Simulation summary

r2SCAN with semicore states run on amorphous mixed oxide of indium, gallium and zinc in the atomic proportions 1:2:1, O atom (bonded to 1 In, 1 Ga and 1 Zn at 1.81 to 2.13 Å), non-defective cell, melt-quench realization 6 (remark: such values missed their lab check; a learned potential made the glass) finished: quadrupole coupling C_Q of ¹⁷O = 3.80 MHz
r2SCAN with semicore states run on amorphous In-Ga-O with In:Ga = 1:2, O atom (bonded to 1 In and 2 Ga at 1.82 to 2.07 Å), non-defective cell, melt-quench realization 8 (remark: such values missed their lab check; a learned potential made the glass) finished: quadrupole coupling C_Q of ¹⁷O = 5.56 MHz
LAK on r2SCAN geometries run on amorphous mixed oxide of indium, gallium and zinc in the atomic proportions 2:1:1, O atom (bonded to 1 In and 2 Ga; 3.89 Å from the defect) at an O vacancy holding one H (charge -1; as H on metal; the missing O was bonded to 1 In, 1 Ga and 1 Zn; nearest metals Ga at 1.5 Å, In at 1.9 Å, Zn at 2.4 Å, Ga at 3.4 Å and Ga at 3.6 Å) (remark: such values missed their lab check; a learned potential made the glass; it may ionize in a larger cell; metals trap two of the electrons, and in HSE06 such forms are almost never as stable as charge +1) finished: quadrupole coupling C_Q of ¹⁷O = 4.78 MHz
r²SCAN run on amorphous In-Zn-O with In:Zn = 5:1, O atom (bonded to 3 In; to 4 In without the defect; 3.52 Å from the defect) at an O vacancy (charge +2; the missing O was bonded to 3 In; nearest metals In at 1.9 Å, In at 2.1 Å, In at 3.0 Å, In at 3.6 Å and In at 3.7 Å) (remark: such values missed their lab check; a learned potential made the glass; includes a lasting rearrangement of the glass) finished: quadrupole coupling C_Q of ¹⁷O = 4.62 MHz, field-gradient asymmetry η = 0.23
HSE06 on r2SCAN geometries run on amorphous mixed oxide of indium, gallium and zinc in the atomic proportions 2:1:3, O atom (bonded to 2 In and 2 Zn; 3.88 Å from the defect) at interstitial H (charge +1; as a hydroxyl; nearest metals In at 2.6 Å, Ga at 2.6 Å, In at 2.7 Å, In at 3.1 Å and In at 3.2 Å) (remark: such values missed their lab check; a learned potential made the glass; includes a lasting rearrangement of the glass) finished: quadrupole coupling C_Q of ¹⁷O = -3.14 MHz
LAK on r2SCAN geometries run on amorphous mixed oxide of indium, gallium and zinc in the atomic proportions 4:1:1, O atom (bonded to 4 In; to 3 In without the defect; 3.18 Å from the defect) at an O vacancy (charge 0; the missing O was bonded to 4 In; nearest metals In at 1.9 Å, In at 2.2 Å, In at 2.3 Å, In at 2.7 Å and In at 3.9 Å) (remark: such values missed their lab check; a learned potential made the glass) finished: quadrupole coupling C_Q of ¹⁷O = 2.69 MHz
LAK on r2SCAN geometries run on amorphous In-Ga-O with In:Ga = 1:5, O atom (bonded to 3 Ga at 1.88 to 1.95 Å), non-defective cell, melt-quench realization 6 (remark: such values missed their lab check; a learned potential made the glass) finished: quadrupole coupling C_Q of ¹⁷O = 5.73 MHz
r²SCAN run on amorphous mixed oxide of indium, gallium and zinc in the atomic proportions 1:3:6, O atom (bonded to 1 In and 3 Zn; 3.55 Å from the defect) at interstitial H (charge -1; as H on metal; nearest metals Zn at 1.7 Å, Zn at 1.9 Å, Zn at 2.0 Å, Zn at 3.1 Å and Zn at 3.4 Å) (remark: such values missed their lab check; a learned potential made the glass; usually not the lowest form at this charge; includes a lasting rearrangement of the glass) finished: quadrupole coupling C_Q of ¹⁷O = 4.44 MHz, field-gradient asymmetry η = 0.56
LAK on r2SCAN geometries run on amorphous In-Zn-O with In:Zn = 1:5, O atom (bonded to 1 In and 3 Zn; 2.86 Å from the defect) at interstitial H (charge +1; as a hydroxyl; nearest metals Zn at 2.3 Å, Zn at 2.4 Å, In at 2.5 Å, In at 2.7 Å and Zn at 2.9 Å) (remark: such values missed their lab check; a learned potential made the glass) finished: quadrupole coupling C_Q of ¹⁷O = 1.81 MHz
r²SCAN run on amorphous mixed oxide of indium, gallium and zinc in the atomic proportions 1:4:1, O atom (bonded to 3 Ga; 1.70 Å from the defect) at an O vacancy holding two H (charge +2; as one H on metal and a hydroxyl; the missing O was bonded to 3 Ga; nearest metals Ga at 1.5 Å, Zn at 2.9 Å, Ga at 3.0 Å, Ga at 3.0 Å and Ga at 3.0 Å) (remark: such values missed their lab check; a learned potential made the glass; includes a lasting rearrangement of the glass; the sign means little, as η is near 1) finished: quadrupole coupling C_Q of ¹⁷O = -4.14 MHz, field-gradient asymmetry η = 0.94
HSE06 on r2SCAN geometries run on amorphous In-Ga-Zn oxide (In:Ga:Zn = 2:3:1), O atom (bonded to 2 Ga and 1 Zn; 2.56 Å from the defect) at interstitial H (charge -1; as a hydroxyl; nearest metals Ga at 2.3 Å, Zn at 2.5 Å, Zn at 2.8 Å, Ga at 2.9 Å and In at 2.9 Å) (remark: such values missed their lab check; a learned potential made the glass; it may ionize in a larger cell; metals trap two of the electrons, and in HSE06 such forms are almost never as stable as charge +1) finished: quadrupole coupling C_Q of ¹⁷O = 4.87 MHz
HSE06 on r2SCAN geometries run on amorphous mixed oxide of indium, gallium and zinc in the atomic proportions 3:2:1, O atom (bonded to 1 In, 1 Ga and 1 Zn; 2.74 Å from the defect) at an O vacancy with one H 3.5 Å away (charge -1; as H on metal; the missing O was bonded to 1 Ga and 3 Zn; the metals nearest to the vacant site are Zn at 1.5 Å, Ga at 1.7 Å, Zn at 2.0 Å, In at 3.3 Å and Ga at 3.5 Å) (remark: such values missed their lab check; a learned potential made the glass; metals trap two of the electrons, and in HSE06 such forms are almost never as stable as charge +1) finished: quadrupole coupling C_Q of ¹⁷O = 3.86 MHz
HSE06 on r2SCAN geometries run on Ga2O3 with an amorphous structure, O atom (bonded to 4 Ga; to 3 Ga without the defect; 3.25 Å from the defect) at interstitial H (charge -1; as a hydroxyl; nearest metals Ga at 2.4 Å, Ga at 2.5 Å, Ga at 2.7 Å, Ga at 3.3 Å and Ga at 3.3 Å) (remark: such values missed their lab check; a learned potential made the glass; metals trap two of the electrons; includes a lasting rearrangement of the glass) finished: quadrupole coupling C_Q of ¹⁷O = 3.44 MHz
LAK on r2SCAN geometries run on amorphous mixed oxide of indium, gallium and zinc in the atomic proportions 1:3:2, O atom (bonded to 1 In, 1 Ga and 1 Zn; 3.41 Å from the defect) at an O vacancy holding two H (charge +2; as one H on metal and a hydroxyl; the missing O was bonded to 2 Ga and 2 Zn; nearest metals Zn at 1.5 Å, Ga at 1.9 Å, Zn at 2.2 Å, Ga at 2.3 Å and Ga at 3.3 Å) (remark: such values missed their lab check; a learned potential made the glass) finished: quadrupole coupling C_Q of ¹⁷O = 6.24 MHz
LAK on r2SCAN geometries run on amorphous Ga-Zn-O with Ga:Zn = 1:2, O atom (bonded to 1 Ga and 3 Zn; to 1 Ga and 2 Zn without the defect; 3.43 Å from the defect) at an O vacancy (charge 0; the missing O was bonded to 4 Zn; nearest metals Zn at 1.7 Å, Zn at 1.8 Å, Zn at 2.0 Å, Zn at 3.1 Å and Zn at 3.3 Å) (remark: such values missed their lab check; a learned potential made the glass; the sign means little, as η is near 1) finished: quadrupole coupling C_Q of ¹⁷O = -4.17 MHz
LAK on r2SCAN geometries run on amorphous In-Ga-O with In:Ga = 2:1, O atom (bonded to 2 In and 1 Ga; 1.99 Å from the defect) at interstitial H (charge -1; as a hydroxyl; nearest metals Ga at 2.6 Å, In at 2.7 Å, In at 2.7 Å, In at 2.8 Å and Ga at 3.0 Å) (remark: such values missed their lab check; a learned potential made the glass; it may ionize in a larger cell; metals trap two of the electrons, and in HSE06 such forms are almost never as stable as charge +1; the sign means little, as η is near 1) finished: quadrupole coupling C_Q of ¹⁷O = -3.64 MHz
HSE06 on r2SCAN geometries run on amorphous In-Ga oxide (In:Ga = 3:1), O atom (bonded to 3 In and 1 Ga; 2.65 Å from the defect) at an O vacancy (charge +2; the missing O was bonded to 2 In and 2 Ga; nearest metals Ga at 2.0 Å, Ga at 2.1 Å, In at 2.6 Å, In at 2.7 Å and In at 3.6 Å) (remark: such values missed their lab check; a learned potential made the glass) finished: quadrupole coupling C_Q of ¹⁷O = -2.57 MHz
HSE06 on r2SCAN geometries run on amorphous Ga-Zn-O with Ga:Zn = 2:1, O atom (bonded to 2 Ga and 1 Zn; 3.18 Å from the defect) at interstitial H (charge -1; as H on metal; nearest metals Zn at 1.7 Å, Ga at 1.7 Å, Ga at 3.2 Å, Ga at 3.3 Å and Ga at 3.4 Å) (remark: such values missed their lab check; a learned potential made the glass; usually not the lowest form at this charge; includes a lasting rearrangement of the glass; the sign means little, as η is near 1) finished: quadrupole coupling C_Q of ¹⁷O = 5.81 MHz
r²SCAN run on amorphous mixed oxide of indium, gallium and zinc in the atomic proportions 3:1:1, O atom (bonded to 1 In, 1 Ga and 1 Zn; 3.53 Å from the defect) at interstitial H (charge +1; as a hydroxyl; nearest metals Ga at 2.4 Å, In at 2.6 Å, Ga at 2.6 Å, In at 2.9 Å and In at 2.9 Å) (remark: such values missed their lab check; a learned potential made the glass) finished: quadrupole coupling C_Q of ¹⁷O = 3.98 MHz, field-gradient asymmetry η = 0.49
HSE06 on r2SCAN geometries run on amorphous Ga-Zn-O with Ga:Zn = 5:1, O atom (bonded to 3 Ga; 2.73 Å from the defect) at an O vacancy with one H 2.0 Å away (charge -1; as H on metal; the missing O was bonded to 3 Ga; the metals nearest to the vacant site are Ga at 1.2 Å, Ga at 1.5 Å, Ga at 2.9 Å, Ga at 3.3 Å and Ga at 3.5 Å) (remark: such values missed their lab check; a learned potential made the glass; metals trap two of the electrons; includes a lasting rearrangement of the glass) finished: quadrupole coupling C_Q of ¹⁷O = 6.14 MHz
r²SCAN run on amorphous mixed oxide of indium, gallium and zinc in the atomic proportions 3:1:2, O atom (bonded to 1 In, 1 Ga and 1 Zn; 3.25 Å from the defect) at an O vacancy (charge 0; the missing O was bonded to 3 In and 1 Ga; nearest metals In at 1.9 Å, In at 2.1 Å, In at 2.3 Å, Ga at 2.9 Å and Zn at 3.3 Å) (remark: such values missed their lab check; a learned potential made the glass) finished: quadrupole coupling C_Q of ¹⁷O = 4.90 MHz, field-gradient asymmetry η = 0.24
LAK on r2SCAN geometries run on amorphous mixed oxide of indium, gallium and zinc in the atomic proportions 5:1:6, O atom (bonded to 1 In and 3 Zn at 1.93 to 2.16 Å) (the lower in coupling of 2 such), non-defective cell, melt-quench realization 6 (remark: such values missed their lab check; a learned potential made the glass) finished: quadrupole coupling C_Q of ¹⁷O = 1.50 MHz
r²SCAN run on amorphous mixed oxide of indium, gallium and zinc in the atomic proportions 1:1:4, O atom (bonded to 1 In, 1 Ga and 2 Zn; 3.54 Å from the defect) at an O vacancy holding two H (charge +2; as one H on metal and a hydroxyl; the missing O was bonded to 2 In and 2 Zn; nearest metals In at 1.9 Å, Zn at 2.1 Å, Zn at 2.2 Å, Ga at 3.1 Å and In at 3.2 Å) (remark: such values missed their lab check; a learned potential made the glass) finished: quadrupole coupling C_Q of ¹⁷O = 1.94 MHz, field-gradient asymmetry η = 0.77
HSE06 on r2SCAN geometries run on amorphous Ga-Zn-O with Ga:Zn = 1:5, O atom (bonded to 4 Zn; 3.67 Å from the defect) at an O vacancy (charge +2; the missing O was bonded to 1 Ga and 2 Zn; nearest metals Ga at 1.8 Å, Zn at 2.1 Å, Zn at 2.5 Å, Zn at 3.2 Å and Zn at 3.6 Å) (remark: such values missed their lab check; a learned potential made the glass) finished: quadrupole coupling C_Q of ¹⁷O = 1.58 MHz
HSE06 on r2SCAN geometries run on amorphous Ga-Zn-O with Ga:Zn = 1:1, O atom (of a hydroxyl; neighbours Ga at 1.86 Å (which has 4 O), Zn at 2.02 Å (4 O); H at 0.986 Å; 0.99 Å from the defect) at interstitial H (charge +1; as a hydroxyl; nearest metals Ga at 2.3 Å, Ga at 2.3 Å, Zn at 2.4 Å, Ga at 2.7 Å and Zn at 3.0 Å) (remark: such values missed their lab check; a learned potential made the glass; includes a lasting rearrangement of the glass; the sign means little, as η is near 1) finished: quadrupole coupling C_Q of ¹⁷O = 6.23 MHz, field-gradient asymmetry η = 0.80
r²SCAN run on amorphous In-Ga-Zn oxide (In:Ga:Zn = 4:2:3), O atom (bonded to 1 In, 1 Ga and 1 Zn; 3.27 Å from the defect) at an O vacancy holding one H (charge -1; as H on metal; the missing O was bonded to 1 In, 1 Ga and 2 Zn; nearest metals Ga at 1.7 Å, Zn at 1.9 Å, Zn at 1.9 Å, In at 2.6 Å and Ga at 3.2 Å) (remark: such values missed their lab check; a learned potential made the glass; metals trap two of the electrons, and in HSE06 such forms are almost never as stable as charge +1) finished: quadrupole coupling C_Q of ¹⁷O = 4.41 MHz, field-gradient asymmetry η = 0.51
HSE06 on r2SCAN geometries run on amorphous In-Zn-O with In:Zn = 1:3, O atom (bonded to 2 In and 2 Zn; to 3 In and 2 Zn without the defect; 3.26 Å from the defect) at an O vacancy (charge +2; the missing O was bonded to 1 In and 3 Zn; nearest metals Zn at 2.3 Å, In at 2.3 Å, Zn at 2.6 Å, Zn at 2.7 Å and Zn at 2.7 Å) (remark: such values missed their lab check; a learned potential made the glass) finished: quadrupole coupling C_Q of ¹⁷O = 0.98 MHz
HSE06 on r2SCAN geometries run on amorphous In-Zn oxide (In:Zn = 1:2), O atom (bonded to 4 Zn; 3.81 Å from the defect) at interstitial H (charge -1; as a hydroxyl; nearest metals Zn at 2.2 Å, In at 2.5 Å, Zn at 2.5 Å, Zn at 2.6 Å and Zn at 2.7 Å) (remark: such values missed their lab check; a learned potential made the glass; it may ionize in a larger cell; metals trap two of the electrons, and in HSE06 such forms are almost never as stable as charge +1; includes a lasting rearrangement of the glass) finished: quadrupole coupling C_Q of ¹⁷O = -2.12 MHz
r2SCAN with semicore states run on amorphous mixed oxide of indium, gallium and zinc in the atomic proportions 10:1:1, O atom (bonded to 4 In at 2.10 to 2.27 Å), non-defective cell, melt-quench realization 6 (remark: such values missed their lab check; a learned potential made the glass) finished: quadrupole coupling C_Q of ¹⁷O = 2.17 MHz
r²SCAN run on InGaZnO4 with an amorphous structure, O atom (bonded to 1 In and 3 Zn; 3.48 Å from the defect) at interstitial H (charge +1; as a hydroxyl; nearest metals Zn at 2.6 Å, In at 2.6 Å, Ga at 2.6 Å, In at 2.7 Å and Zn at 2.8 Å) (remark: such values missed their lab check; a learned potential made the glass; includes a lasting rearrangement of the glass) finished: quadrupole coupling C_Q of ¹⁷O = -2.23 MHz, field-gradient asymmetry η = 0.65
LAK on r2SCAN geometries run on amorphous mixed oxide of indium, gallium and zinc in the atomic proportions 1:1:2, O atom (bonded to 3 Zn; to 1 In and 3 Zn without the defect; 3.08 Å from the defect) at an O vacancy with one H 3.4 Å away (charge -1; as H on metal; the missing O was bonded to 1 Ga and 3 Zn; the metals nearest to the vacant site are Zn at 1.5 Å, Ga at 1.6 Å, Zn at 2.8 Å, Zn at 3.3 Å and Zn at 3.4 Å) (remark: such values missed their lab check; a learned potential made the glass; metals trap two of the electrons, and in HSE06 such forms are almost never as stable as charge +1) finished: quadrupole coupling C_Q of ¹⁷O = 4.31 MHz